Formula & Case & Method & Remark & Result \\
\hline
the aqueous cleavage of the Si-H bond of SiH(SiH3)F-H (a cluster model of silicon) by OH⁻ & 3 further explicit waters, etchant at 1 mol/L, associative path & ωB97M-V/C-PCM//B3LYP-D4 & this method missed its lab check; in ωB97M-V/SMD it lies below a neighboring minimum, so is no barrier from that side & ΔG‡ for H transfer via TS3 measured from the separated reactants at 25 °C 10.3 kJ/mol \\
rupture of the Si–N linkage of Si(CH$_{3}$)$_{2}$(NH$_{2}$)-NHSiH$_{3}$ (a molecular model of SiCN) on attack by HF together with H$_{3}$PO$_{4}$ in water & reactants plus 3 explicit H2O, preformed etchant complex conc. 1 M, associative mechanism & LC-ωPBE-D3(BJ)/SMD//B3LYP-D4 & this method missed its lab check; the vibrations don't confirm a saddle & ΔG(TS3, Si–N cleavage) vs. separated reactants at 25 °C -27.3 kJ/mol \\
HF-induced splitting of SiF$_{3}$-OSi(OH)$_{3}$ (SiO$_{2}$ model cluster) at its Si–O bond under aqueous conditions & 1 explicit waters beyond the reactants, c(etchant) = 1 mol/L, associative & r2SCAN-D4/SMD//B3LYP-D4 & this method missed its lab check; no saddle was found, so a constrained structure stands in for it & ΔG(TS3, Si–O cleavage) vs. separated reactants at 25 °C 33.8 kJ/mol \\
aqueous cleavage of the Si-O bond of Si-OH at a corner of the cube Si8O12, whose other corners bear H (a cluster model of SiO2) by HF & 3 additional explicit water molecules, 1 M etchant, associative mechanism & LC-ωPBE-D3(BJ)/SMD//B3LYP-D4 & this method missed its lab check; in ωB97M-V/SMD it lies below a neighboring minimum, so is no barrier from that side & ΔG(TS3, Si–O cleavage) vs. separated reactants at 25 °C 49.7 kJ/mol \\
HF-induced splitting of In(OH)$_{2}$(H$_{2}$O)-PH$_{2}$ (InP model cluster) at its In–P bond under aqueous conditions & 6 extra explicit H2O, [etchant] = 1 M, incoming ligand coordinates to the metal first & r2SCAN-D4/SMD//B3LYP-D4 & this method missed its lab check; no saddle was found, so a constrained structure stands in for it; includes the metal's uptake of water; the metal may hold too few waters & ΔG(TS3, In–P cleavage) vs. separated reactants at 25 °C -12.9 kJ/mol \\
aqueous-phase attack of the OH⁻ ion that cleaves the Si–N bond of Si(OH)$_{3}$-NHSiH$_{3}$ (a cluster representing silicon nitride) & 2 additional explicit water molecules, 1 M etchant, associative mechanism & PBE0-D3(BJ)/SMD//B3LYP-D4 & this method missed its lab check; in ωB97M-V/SMD it lies below a neighboring minimum, so is no barrier from that side & ΔG‡ for Si-N cleavage with H transfer via TS3 measured from the separated reactants at 25 °C 27.3 kJ/mol \\
Si–Ge bond cleavage in SiF$_{3}$-Ge(GeH$_{3}$)$_{3}$ (a cluster model of SiGe) by HF$_{2}$⁻ in aqueous solution & 3 additional explicit water molecules, 1 M etchant, associative mechanism & PBE0-D3(BJ)/SMD//B3LYP-D4 & this method missed its lab check; the vibrations don't confirm a saddle & ΔG(TS3, Si–Ge cleavage) vs. separated reactants at 25 °C 11.3 kJ/mol \\
aqueous cleavage of the Si-Sb bond of SiH2(OH)-SbH2 (a cluster model of antimony-doped silicon) by HF2⁻ with NH4⁺ & reactants plus 3 explicit H2O, preformed etchant complex conc. 1 M, associative mechanism & LC-ωPBE-D3(BJ)/SMD//B3LYP-D4 & this method missed its lab check; in ωB97M-V/SMD it lies below a neighboring minimum, so is no barrier from that side & ΔG‡ for H transfer via TS3 measured from the separated reactants at 25 °C 30.7 kJ/mol \\
the aqueous cleavage of the Si-N bond of Si(NH2)2(OH)-NHSiH3 (a cluster model of silicon nitride) by OH⁻ & 6 further explicit waters, etchant at 1 mol/L, associative path & ωB97M-V/SMD//B3LYP-D4 & this method missed its lab check; in ωB97M-V/SMD it lies below a neighboring minimum, so is no barrier from that side & ΔG‡ for H transfer via TS3 measured from the separated reactants at 25 °C -0.1 kJ/mol \\
reaction TaO(OH)$_{2}$-OTaO(OH)$_{2}$ + CH3COOH (aq, Ta-O cleavage, Ta$_{2}$O$_{5}$ cluster model) & 3 extra explicit H2O, [etchant] = 1 M, incoming ligand coordinates to the metal first & ωB97M-V/C-PCM//B3LYP-D4 & this method missed its lab check; in ωB97M-V/SMD it lies below a neighboring minimum, so is no barrier from that side; includes the metal's uptake of water; the metal may hold too few waters; forms with a further bridge, which can be much lower, were left out & ΔG‡ for H transfer via TS3 measured from the separated reactants at 25 °C -102.7 kJ/mol \\
wet-etch step in which aqueous NH$_{2}$O⁻ cleaves Si(OH)$_{3}$-H at the Si-H bond & 3 additional explicit water molecules, 1 M etchant, associative mechanism & r2SCAN-D4/SMD//B3LYP-D4 & this method missed its lab check; in ωB97M-V/SMD it lies below a neighboring minimum, so is no barrier from that side & ΔG‡ for H transfer via TS3 measured from the separated reactants at 25 °C -5.5 kJ/mol \\
aqueous cleavage of the Si-C bond of SiF3-C≡CH (a cluster model of a low-k film, as made or after a plasma) by OH⁻ & 3 additional explicit water molecules, 1 M etchant, associative mechanism & r2SCAN-D4/SMD//B3LYP-D4 & this method missed its lab check; in ωB97M-V/SMD it lies below a neighboring minimum, so is no barrier from that side & free energy of the third transition state (2 hydrogen transfers) relative to the isolated reactants at 25 °C -26.9 kJ/mol \\
aqueous cleavage of the Si-P bond of SiH2(OH)-PH2 (a cluster model of phosphorus-doped silicon) by F⁻ with NH4⁺ & reactants plus 3 explicit H2O, preformed etchant complex conc. 1 M, associative mechanism & ωB97M-V/C-PCM//B3LYP-D4 & this method missed its lab check; in ωB97M-V/SMD it lies below a neighboring minimum, so is no barrier from that side & ΔG‡ for H transfer via TS3 measured from the separated reactants at 25 °C 18.9 kJ/mol \\
Si-N bond rupture at SiF$_{2}$-NH in the SiF$_{2}$NH(SiH$_{2}$NH) ring by F⁻ in aqueous solution, as a cluster model of SiN_x & 3 additional explicit water molecules, 1 M etchant, associative mechanism & ωB97M-V/SMD//B3LYP-D4 & this method missed its lab check; no saddle was found, so a constrained structure stands in for it & ΔG(TS3, Si–N cleavage) vs. separated reactants at 25 °C 1.1 kJ/mol \\
aqueous cleavage, by acid hydrolysis with H$_{3}$O⁺, of the Ge-O bond of GeF$_{3}$-OSi(OH)$_{3}$ in a cluster model of germanium silicate & 3 additional explicit water molecules, 1 M etchant, associative mechanism & r2SCAN-D4/SMD//B3LYP-D4 & this method missed its lab check; in ωB97M-V/SMD it lies below a neighboring minimum, so is no barrier from that side & ΔG‡ for H transfer via TS3 measured from the separated reactants at 25 °C -22.7 kJ/mol \\
Sc–O bond cleavage in Sc(OH)F(H$_{2}$O)-OSc(OH)$_{2}$(H$_{2}$O) (a cluster model of Sc$_{2}$O$_{3}$) by HF$_{2}$⁻ in aqueous solution & 3 extra explicit H2O, [etchant] = 1 M, incoming ligand coordinates to the metal first & LC-ωPBE-D3(BJ)/SMD//B3LYP-D4 & this method missed its lab check; in ωB97M-V/SMD it lies below a neighboring minimum, so is no barrier from that side; includes the metal's uptake of water; the metal may hold too few waters; forms with a further bridge, which can be much lower, were left out & free energy of the third transition state (2 hydrogen transfers) relative to the isolated reactants at 25 °C -100.5 kJ/mol \\
the aqueous cleavage of the Si-C bond of Si(OH)3-CH3 (a cluster model of a low-k organosilicate) by acid hydrolysis with H3O⁺ & 1 further explicit water, etchant at 1 mol/L, dissociative path & DLPNO-CCSD(T)/CBS//B3LYP-D4 plus ωB97M-V/SMD solvation & this method missed its lab check; no saddle was found, so a constrained structure stands in for it; with so few waters the separated reactants lie too high, so the etchant seems too reactive & ΔG‡ of TS3 for Si–O formation with H transfer at 25 °C, measured from the separated reactants 154.7 kJ/mol \\
H$_{3}$PO$_{4}$-assisted hydrolysis of the Si-O bond in the Si(OH)$_{3}$-OSi(CH$_{3}$)$_{3}$ cluster model of a silylated oxide or low-k film, in aqueous solution & 3 additional explicit water molecules, 1 M etchant, associative mechanism & r2SCAN-D4/SMD//B3LYP-D4 & this method missed its lab check; in ωB97M-V/SMD it lies below a neighboring minimum, so is no barrier from that side & ΔG(TS3, Si–O cleavage) vs. separated reactants at 25 °C 76.3 kJ/mol \\
aqueous-phase Si–N bond cleavage by H2O, aided by NH$_{3}$, in the SiO_xN_y model cluster Si(OSiH$_{3}$)$_{2}$(NH$_{2}$)-NHSiH$_{3}$ & 3 additional explicit water molecules, 1 M etchant, associative mechanism & r2SCAN-D4/SMD//B3LYP-D4 & this method missed its lab check; in ωB97M-V/SMD it lies below a neighboring minimum, so is no barrier from that side & ΔG‡ for H transfer via TS3 measured from the separated reactants at 25 °C -5.3 kJ/mol \\
aqueous-phase oxidation of SiH(GeH$_{3}$)(OH)-GeH$_{3}$ (a model cluster for SiGe) with H$_{2}$SO$_{5}$ at the Si-Ge bond & 3 extra explicit H2O, preassociated etchant at 1 mol/L, multistep oxidation & ωB97M-V/C-PCM//B3LYP-D4 & this method missed its lab check; probably too high, as this functional overestimates saddles with a long O-O bond & Gibbs energy of the third transition state relative to the separated reactants (Si-O forms, Ge-O forms, Si-Ge breaks, O-O breaks and H transfer, 25 °C) 103.8 kJ/mol \\
Ge–O bond rupture in GeH$_{3}$-OH on reaction with HF in aqueous medium & 3 additional explicit water molecules, 1 M etchant, associative mechanism & DLPNO-CCSD(T)/CBS//B3LYP-D4 plus ωB97M-V/SMD solvation & this method missed its lab check; no saddle was found, so a constrained structure stands in for it & ΔG(TS3, Ge–O cleavage) vs. separated reactants at 25 °C 16.3 kJ/mol \\
H$_{3}$O⁺-mediated Si–O bond hydrolysis in SiF$_{3}$–OSiH$_{3}$ (SiO$_{2}$ cluster model) in aqueous solution & 1 explicit waters beyond the reactants, c(etchant) = 1 mol/L, associative & ωB97M-V/SMD//B3LYP-D4 & this method missed its lab check; in ωB97M-V/SMD it lies below a neighboring minimum, so is no barrier from that side; with so few waters the separated reactants lie too high, so the etchant seems too reactive & ΔG(TS3, Si–O cleavage) vs. separated reactants at 25 °C 76.9 kJ/mol \\